Calculated properties

Task: estimate the HSE result for the (110) surface of CaMgLa2 in P4/mmm (11.3 Å film).
Answer: calculated band gap 0.00 eV

Q: What does optPBE-vdW give for the tetragonal AlAgZr(110) surface in I4mm (10.7 Å film) (remark: doubtful: it includes the strain energy of another functional's geometry)?
A: The surface energy is 1.47 J/m2.

Task: estimate the r2SCAN+D3(BJ) result for orthorhombic Sc2O2ClBr in Pmm2 (remark: doubtful).
Answer: hole mass (harmonic mean over directions) 1.717 m_e

Task: estimate the vdW-DF3-opt1 result for silver incorporated on the ruthenium sublattice in cubic AuRuNb6 in Pm-3 (1 in 4).
Answer: density of states within about 0.4 eV of the Fermi level 0.954 states/eV per atom

Task: estimate the LDA result for the neutral oxygen self-interstitial in monoclinic Cd2SrK2O4 in C2/m (27-atom cell, from the pure elements) (remark: doubtful: it includes the strain energy of another functional's geometry).
Answer: formation energy -0.20 eV

Task: estimate the PET-MAD-S 1.6 (machine-learned potential) result for the (010) surface of AgAlS2 in Pna21 (11.8 Å film).
Answer: surface energy 0.51 J/m2

Task: estimate the HSE result for the orthorhombic ZnHgTe2(010) surface in Pna21 (8.9 Å film).
Answer: ionization potential 5.70 eV

Task: estimate the BLYP result for the (100) surface of TiPd2Au4 in C2/m (4.5 Å film).
Answer: calculated band gap 0.00 eV

Q: What does HSE12s give for the tetragonal Ni2RhFe(100) surface in I4/mmm (8.9 Å film)?
A: The work function is 4.10 eV.

Q: What does HISS give for the monoclinic Zr5CaN6(010) surface in C2/m (14.6 Å film)?
A: The density of states within about 0.2 eV of the Fermi level is 0.254 states/eV per atom.

Task: estimate the HSE result for the orthorhombic PtZr2Si2Ge(100) surface in Pmn21 (8.1 Å film).
Answer: density of states within about 0.2 eV of the Fermi level 0.328 states/eV per atom

Task: estimate the r²SCAN result for a neutral Al-on-Ir antisite (next to 4 Al and 8 Ir) in Ir6InAl in P4/mmm (32-atom cell).
Answer: mean outward shift of the defect site's first shell of neighbours -0.015 Å and largest shift of a host atom 0.093 Å

Q: What does rVV10 give for monoclinic Mo2Nb2S3Se5 in Cm?
A: The volume is 20.9 Å³/atom.

Q: What does HSE give for the tetragonal BeMgSe2(110) surface in I-42d (8.0 Å film)?
A: The calculated band gap is 4.05 eV.

Q: What does r²SCAN give for a (101) slab of CoCaSb2 (about 8 Å thick (on the ordered crystal's own axes), with P for the outermost Sb)?
A: The density of states within about 0.2 eV of the Fermi level is 0.504 states/eV per atom.

Q: What does r2SCAN+D3(BJ)-ATM give for a neutral interstitial oxygen atom in trigonal Hf5SSe9 in P3m1 (45-atom cell, from the pure elements)?
A: The formation energy is -1.63 eV.

Q: What does SCAN give for the tetragonal Ag2MgSiTe4(100) surface in I-42m (15.7 Å film)?
A: The electron affinity is 4.91 eV.

Task: estimate the GAM result for a (11-20) slab of PdRbF6 (about 8 Å thick (on the ordered crystal's own axes)) (remark: doubtful: the average over energy may be far from the value at the Fermi level itself, and can even change the other way).
Answer: density of states within about 0.2 eV of the Fermi level 1.579 states/eV per atom

Q: What does HSE give for the tetragonal AlSb(100) surface in P42/mnm (18.7 Å film)?
A: The calculated band gap is 0.85 eV.
Experiment gives bulk AlSb (F-43m) a band gap of 1.63 eV (300 K).

Q: What does r²SCAN give for germanium incorporated on the indium sublattice (site 2 of 6) in trigonal In2NP in P3m1 (1 in 18) (remark: doubtful)?
A: The substitution energy is -0.12 eV.

Q: What does r2SCAN-L give for Sb substituting for Sn (4-fold site) in Pt2AgSn4 in R-3m (1 in 16) (remark: doubtful: it includes the strain energy of another functional's geometry)?
A: The substitution energy is 0.32 eV.

Task: estimate the GGA-PBEsol result for rhombohedral GaNiSi2O6 in R3.
Answer: calculated band gap 0.00 eV

Q: What does r²SCAN give for the monoclinic YLa5Sb6(010) surface in C2/m (20.4 Å film)?
A: The density of states within about 0.2 eV of the Fermi level is 0.169 states/eV per atom.

Q: What does r²SCAN give for the (11-20) surface of LaScO3 in P-6m2 (8.9 Å film)?
A: The surface energy is 1.76 J/m2.

Task: estimate the r²SCAN result for the neutral rhodium self-interstitial in fcc Rh (27-atom cell).
Answer: density of states within about 0.4 eV of the Fermi level 1.278 states/eV per atom

Q: What does r²SCAN give for the (11-20) surface of Ta2CN in P-6m2 (5.9 Å film)?
A: The mean distance to the nearest neighbour is 2.089 Å, the distance between the film's outermost nuclei is 4.317 Å and the shortest distance between two atoms is 2.011 Å.

Q: What does TM give for monoclinic AuPd2Pt in C2/m?
A: The density of states within about 0.4 eV of the Fermi level is 1.270 states/eV per atom.

Q: What does GGA-PBEsol give for a neutral aluminum antisite on the indium site (site 1 of 3) in rhombohedral AlIn5As6 in R3 (24-atom cell, from the pure elements)?
A: The formation energy is -0.45 eV.

Task: estimate the HSEsol result for monoclinic Ir3Ru3W2 in Pm.
Answer: density of states within about 0.4 eV of the Fermi level 0.328 states/eV per atom

Task: estimate the HISS+SOC result for the tetragonal SnCa4P(101) surface in P4/mmm (4.1 Å film).
Answer: work function 2.26 eV

Task: estimate the vdW-DF3-opt1 result for a (010) slab of CuGeSiP3 (about 8 Å thick (on the ordered crystal's own axes), with As for the outermost P) (remark: doubtful: so small a gap may close between the k-points).
Answer: calculated band gap 0.02 eV

Q: What does HSE give for Mg substituting for Cd (site 2 of 2) in CdTe in Pmmn (1 in 12)?
A: The calculated widest gap near the Fermi level is 1.638 eV and the calculated gap between filled and empty levels is 1.638 eV.
Experiment gives undoped CdTe (phase not stated) a band gap of 1.5 eV (unstressed).